crystal & case & functional & remark & result \\
\hline
amorphous Ga-Zn oxide (Ga:Zn = 1:1) & O atom (neighbours Ga at 1.83 Å (which has 4 O), Zn at 1.91 Å (4 O), Zn at 1.94 Å (3 O); 3.03 Å from the defect) at an O vacancy (charge 0; the missing O was bonded to 1 Ga and 2 Zn; nearest metals Ga at 1.5 Å, Zn at 1.6 Å, Zn at 1.8 Å, Zn at 2.9 Å and Zn at 3.8 Å) & r2SCAN ΔSCF & not checked against measurements; a learned potential made the glass & O 1s XPS binding energy shift vs. the mean over O atoms in the defect-free film -0.85 eV \\
a-GaZnO (Ga:Zn = 2:1) & O atom (neighbours Ga at 1.81 Å (which has 4 O), Ga at 1.86 Å (4 O), Zn at 1.91 Å (4 O)), defect-free, quenched sample 7 & HSE06 ΔSCF on r2SCAN geometries & not checked against measurements; a learned potential made the glass & O 1s XPS binding energy shift vs. the mean over O atoms in the defect-free film 0.70 eV \\
amorphous oxide with a metal composition of In:Ga:Zn = 4:1:1 & O atom (neighbours In at 2.02 Å (which has 5 O), In at 2.13 Å (5 O), In at 2.15 Å (5 O); 3.08 Å from the defect) at interstitial H (charge -1; as H on metal; nearest metals Zn at 1.8 Å, In at 1.8 Å, Zn at 3.2 Å, Ga at 3.4 Å and Ga at 3.7 Å) & LAK ΔSCF on r2SCAN geometries & not checked against measurements; a learned potential made the glass; usually not the lowest form at this charge; includes a lasting rearrangement of the glass; without the cell's charged background, about 0.2 eV higher per unit of positive charge & O 1s XPS binding energy shift vs. the mean over O atoms in the defect-free film -0.57 eV \\
HfO2 on Si(001) & O atom (bonded to 3 Hf at 2.01 to 2.25 Å; 0.4 Å from the defect's centre; 5.1 Å into the amorphous HfO2 from the interface) at an O vacancy (charge +2; 5.3 Å into the amorphous HfO2 from the interface) in a stack & r2SCAN ΔSCF on HSE06 geometries & atoms' shifts narrowly missed their lab check; one small model of the interface; includes a wider rearrangement of the stack; atoms move off their sites; the defect has rebonded away from its first site; not converged with the cell's size & O 1s binding energy shift relative to the average inside the defect-free amorphous HfO2 0.48 eV \\